Calculated properties

At the a fit to the RPA's screening (on r2SCAN's bands) level, YAlGeO5 (Pbam) shows a range-separation parameter of 1.47 Å⁻¹. According to r2SCAN meta-GGA, strontium orthogermanate (Sr$_2$GeO$_4$) (P2$_1$/c) has an incompressibility of 88 GPa. At the r2SCAN+rVV10 level, C12 Fe4 Ge1 O12 S4 (P$\bar{1}$) shows a volume of 16 A^3/atom. At the r2SCAN+rVV10 level, Pb2 Se3 Tl1 (Immm) shows a net magnetization of 0.0 Bohr magnetons per atom.